crystal & space group & system & functional & remark & result \\
\hline
Cu$_{4}$YCa$_{2}$Ge$_{4}$ & C2/m, monoclinic & - & HSE12s & - & near-Fermi-level density of states (DOS, window half-width ≈ 0.4 eV) 0.350 states/eV per atom \\
Ru$_{3}$Sc$_{4}$Si & P4/mmm, tetragonal & - & r2SCAN & - & near-Fermi-level density of states (DOS, window half-width ≈ 0.4 eV) 0.494 states/eV per atom \\
ZnPd$_{3}$Sr$_{2}$Si$_{4}$ & C222, orthorhombic & point defect Ni$_\text{Pd}$ (4-fold site), 1 out of 9 & r2SCAN+rVV10 & - & near-Fermi-level density of states (DOS, window half-width ≈ 0.4 eV) 0.392 states/eV per atom \\
6H-FeBaO$_{3}$ & - & point defect Li$_\text{Fe}$ (site 2 of 2), 1 out of 6 & HSEsol & - & near-Fermi-level density of states (DOS, window half-width ≈ 0.4 eV) 0.004 states/eV per atom; total spin moment per cell 17 Bohr magnetons; maximum site-projected spin moment 3.922 Bohr magnetons \\
Ti$_{2}$CO & I4$_{1}$/amd, tetragonal & point defect Si$_\text{C}$, 1 out of 8 & OFR2 & - & near-Fermi-level density of states (DOS, window half-width ≈ 0.4 eV) 0.409 states/eV per atom \\
RhSb3S8 & R-3m & - & rev-vdW-DF2 & - & near-Fermi-level density of states (DOS, window half-width ≈ 0.4 eV) 0.417 states/eV per atom \\
NbPtGe & Pnma & - & r2SCAN+SOC & - & near-Fermi-level density of states (DOS, window half-width ≈ 0.4 eV) 0.559 states/eV per atom \\
4H-NbSe2 & P-6m2 & - & TM & - & near-Fermi-level density of states (DOS, window half-width ≈ 0.4 eV) 0.737 states/eV per atom \\
CuAl2-type NiTa$_{2}$ & - & point defect Mg$_\text{Ta}$, 1 out of 16 & WC & - & near-Fermi-level density of states (DOS, window half-width ≈ 0.4 eV) 0.921 states/eV per atom \\
GeSi$_{3}$C & R-3m, rhombohedral & point defect Ge$_\text{Si}^{0}$ (site 1 of 3), periodic cell with 40 atoms & HSE06 & - & near-Fermi-level density of states (DOS, window half-width ≈ 0.4 eV) 0.030 states/eV per atom \\
AlW$_{5}$Ta$_{6}$ & C2/m, monoclinic & point defect V$_\text{Ta}^{0}$ (next to 1 Al, 6 Ta and 7 W), periodic cell with 24 atoms & r2SCAN+SOC & - & near-Fermi-level density of states (DOS, window half-width ≈ 0.4 eV) 0.752 states/eV per atom \\
La3Ag5Zn6 & C2/m & neutral La vacancy (18-fold site), 28-atom cell & LDA & - & near-Fermi-level density of states (DOS, window half-width ≈ 0.4 eV) 0.542 states/eV per atom \\
GaPt$_{6}$Ti & P4/mmm, tetragonal & point defect He$_\text{i}^{0}$, periodic cell with 32 atoms & PBEsol & - & near-Fermi-level density of states (DOS, window half-width ≈ 0.4 eV) 0.458 states/eV per atom \\
ordered Sr$_{0.75}$Ca$_{0.25}$FeO$_{3}$ & Amm2, orthorhombic & - & r2SCAN+rVV10 & - & near-Fermi-level density of states (DOS, window half-width ≈ 0.4 eV) 0.158 states/eV per atom; DOS spin polarization near E$_{F}$ 3.46 %; maximum site-projected spin moment 3.258 Bohr magnetons \\
Sc$_{3}$Y$_{3}$P$_{2}$As$_{3}$Sb & Cm, monoclinic & - & r2SCAN & - & near-Fermi-level density of states (DOS, window half-width ≈ 0.4 eV) 0.114 states/eV per atom; shear modulus (VRH average) 54.66 GPa; VRH Young's modulus 134.6 GPa; ΔE$_{mix}$ vs. C2/m Sc$_{6}$P$_{2}$As$_{3}$Sb and C2/m Y$_{6}$P$_{2}$As$_{3}$Sb 29.19 meV per atom; Poisson's ratio (Hill) 0.231; polycrystalline longitudinal sound velocity 5.649 km s⁻¹ \\
Ti3NbC2N2 & Pm & W substituting for Nb (next to 4 C and 2 N), 1 in 4 & r2SCAN & - & near-Fermi-level density of states (DOS, window half-width ≈ 0.4 eV) 0.346 states/eV per atom \\
Zr4PdAg & P4/mmm & neutral Pd-on-Zr antisite (13-fold site), 24-atom cell & HSE06 & - & near-Fermi-level density of states (DOS, window half-width ≈ 0.4 eV) 0.621 states/eV per atom \\
Sc4Zr3TiCo8 & Pm-3m & - & r2SCAN & doubtful & near-Fermi-level density of states (DOS, window half-width ≈ 0.4 eV) 0.402 states/eV per atom; DOS spin polarization near E$_{F}$ 48.44 %; shear modulus (VRH average) 75.22 GPa; VRH Young's modulus 187.2 GPa; highest zone-center phonon frequency of the computed cell 297.1 cm^-1; maximum site-projected spin moment 1.283 Bohr magnetons \\
Al$_{3}$NiCuIrY$_{3}$ & P-6, hexagonal & - & WC & - & near-Fermi-level density of states (DOS, window half-width ≈ 0.4 eV) 0.785 states/eV per atom \\
V12Ge3As & Fm-3 & - & PBEsol & - & near-Fermi-level density of states (DOS, window half-width ≈ 0.4 eV) 1.202 states/eV per atom; ΔE$_{mix}$ vs. Pm-3n V$_{3}$Ge and Pm-3n V$_{3}$As -1.656 meV per atom \\
Sn3CdTe4 & Cmmm & - & LDA & - & near-Fermi-level density of states (DOS, window half-width ≈ 0.4 eV) 0.239 states/eV per atom \\
Al$_{3}$Cu$_{2}$La$_{3}$ & P2$_{1}$/m, monoclinic & point defect Zn$_\text{Cu}$, 1 out of 8 & sX-LDA & - & near-Fermi-level density of states (DOS, window half-width ≈ 0.4 eV) 0.692 states/eV per atom \\
NiCo$_{4}$RhIr$_{2}$ & P4/mmm, tetragonal & point defect Rh$_\text{Ni}^{0}$, periodic cell with 32 atoms & PBEsol & - & near-Fermi-level density of states (DOS, window half-width ≈ 0.4 eV) 1.508 states/eV per atom; DOS spin polarization near E$_{F}$ -6.08 %; total spin moment per cell 18.07 Bohr magnetons; maximum site-projected spin moment 0.998 Bohr magnetons \\
ordered TiIn$_{1.5}$Al$_{1.5}$ & Pmmm, orthorhombic & - & r2SCAN-L & - & near-Fermi-level density of states (DOS, window half-width ≈ 0.4 eV) 0.633 states/eV per atom \\